Compound	Case	Functional	Remark	Reaction barrier measured from the adsorbed reactant [eV]	Ea,app (from the gas-phase reactant) [eV]	Change in transition-state energy from the clean surface, with both energies relative to the gas [eV]
reaction Ru(Me-amd)2(CO)2* → Ru(Me-amd)2(CO)* + CO* on Ru(0001) precovered with 5.0 H per nm²	1.59 nm² cell, Me-amd: N,N'-dimethylacetamidinate	RPBE//rev-vdW-DF2	the search may have missed a lower arrangement of the layer	0.62	0.53	0.27